Calculated properties

1. Fe2CoGaC (space group P2/m, no. 10), Zn substituting for Ga (Zn(Ga)), 1 in 6: DFT (r2SCAN) unit-cell edge length a 3.786 angstrom, lattice constant b 3.785 angstrom, unit-cell parameter c 3.782 angstrom, average distance from the dopant site to its 12 nearest neighbors 2.692 angstrom, relative change in volume per atom -0.045 %
2. chalcopyrite CuInSe2, Zn substituting for Cu (Zn(Cu)), 1 in 10: DFT (r2SCAN) unit-cell edge length a 5.826 angstrom, unit-cell parameter c 11.72 angstrom, average distance from the dopant site to its 4 nearest neighbors 2.474 angstrom, relative change in volume per atom 1.213 %
3. BaPd6Si4 (space group P-6m2, no. 187), In substituting for Si (In(Si)) (8-fold site), 1 in 12: DFT (r2SCAN) unit-cell edge length a 7.163 angstrom, unit-cell parameter c 4.110 angstrom, average distance from the dopant site to its 8 nearest neighbors 2.755 angstrom, relative change in volume per atom 1.974 %
4. Fe2CoNi4 (space group I4/mmm, no. 139), Ru substituting for Fe (Ru(Fe)), 10% Ru: DFT (PBEsol) unit-cell edge length a 2.465 angstrom, unit-cell parameter c 24.48 angstrom, average distance from the dopant site to its 12 nearest neighbors 2.489 angstrom, relative change in volume per atom 0.383 %